Simulation summary

According to PBE, a sheet of PtSSe (two layers, parallel, S over Pt) (remark: doubtful) has an ionization energy of 4.87 eV.
According to PBE, CrFeCN (space group P3m1) ((2,2) superlattice) has a net magnetic moment μ of 0.75 Bohr magnetons per atom.
At the GW (G0W0 from PBE) level, K₂TeCl₆ (space group Fm3̄m) shows a calculated band gap E_g of 3.65 eV.
At the PBE+D3(BJ) level, an atomically thin sheet of PtClBr shows a cell length a of 3.786 Å, an avg. NN distance r_NN of 2.559 Å and a height difference Δz between the highest and lowest atoms of 2.726 Å.
According to PBE+D3(BJ), a sheet of InSe (two layers, turned 180°, Se over a hollow) has an interlayer binding energy E_b of the two sheets of 0.305 J/m².
According to LDA, an atomically thin sheet of ZnIn₂S₄ (2L, θ = 0°, S aligned over a deeper S atom) has a calculated band gap E_g of 0.00 eV.
At the LDA level, ordered Na₀.₅Li₀.₅TaO₃ (space group R3) shows a mass density of 7.369 g/cm3, an avg. NN distance r_NN of 1.975 Å, a cell length a of 5.282 Å, a unit-cell edge length c of 13.65 Å and an average nearest-neighbor distance around Ta (CN = 6) of 1.977 Å.
According to MACE-MPA-0 (machine-learned potential), CoCuAs₄ (space group P1̄) has a formation energy from the elements of -0.05 eV/atom.
According to LDA, an atomically thin sheet of BP (double layer, 180° relative rotation, B facing a hollow of the other layer) has an interlayer binding energy E_b of the two sheets of 0.122 J/m².
According to PBE, CuAu-ordered In₀.₅Ga₀.₅Sb ((1,1) superlattice) has a mass density of 5.351 g/cm3, an avg. NN distance r_NN of 2.754 Å, a cell length a of 4.544 Å, a unit-cell edge length c of 6.434 Å, an average nearest-neighbor distance around In (CN = 4) of 2.848 Å and an average nearest-neighbor distance around Ga (CN = 4) of 2.722 Å.
At the PBE level, BaSrHfSnO6 (space group F-43m) (1 + 1 superlattice) (remark: doubtful) shows a harmonic mean of the directional hole effective masses of 1.213 m0.
According to LDA, TiClF (space group P63/mmc) has a cell length a of 4.037 Å, a unit-cell edge length c of 7.761 Å, a mass density of 3.102 g/cm3, an avg. NN distance r_NN of 2.070 Å and an average nearest-neighbor distance around Ti (CN = 2) of 1.940 Å.